DFT results

Q: What does PET-MAD-S 1.6 (machine-learned potential) give for B2NSb (P-6m2, No. 187) (remark: doubtful: it includes the strain energy of another functional's geometry)?
A: The formation energy is 1.63 eV per atom.

Task: estimate the PBEsol result for MgGeO3 (R32, No. 155).
Answer: formation energy -2.21 eV per atom
Experiment gives MgGeO3 (phase not stated) a formation enthalpy of -2.5046 eV/atom (298 K).

Task: estimate the r2SCAN result for Ge2HfTiO6 (I4mm).
Answer: formation energy -2.36 eV per atom

Q: What does SevenNet-0+D3(BJ) (machine-learned potential) give for LiLa4AgO8 (Cmmm, No. 65)?
A: The formation energy is -2.72 eV per atom.

Task: estimate the PBE result for Co2NiGe2Si (P3m1, No. 156) (remark: doubtful: it includes the strain energy of another functional's geometry).
Answer: formation energy -0.09 eV per atom

Task: estimate the LAK result for Cs2Ge2Br3I3 (Cm) (remark: doubtful: it includes the strain energy of another functional's geometry).
Answer: formation energy -1.19 eV per atom

Task: estimate the rSCAN result for In4TeSeS2 (P3m1, No. 156) (remark: doubtful: it includes the strain energy of another functional's geometry).
Answer: formation energy -0.61 eV per atom

Q: What does rVV10 give for WPtSe4 (P3m1, No. 156)?
A: The formation energy is -0.22 eV per atom.

Q: What does PBE give for Cu4AlVO6 (F222, No. 22)?
A: The formation energy is -1.24 eV per atom.

Task: estimate the r²SCAN+rVV10 result for SnVMoSe6 (P3m1, No. 156) (remark: doubtful: it includes the strain energy of another functional's geometry).
Answer: formation energy -0.51 eV per atom

Task: estimate the PET-OMAD-S (machine-learned potential) result for K4PBr (R-3m, No. 166).
Answer: formation energy -0.72 eV per atom

Task: estimate the MS2 result for SiGe (P63/mmc, No. 194) (remark: doubtful: it includes the strain energy of another functional's geometry).
Answer: formation energy 0.46 eV per atom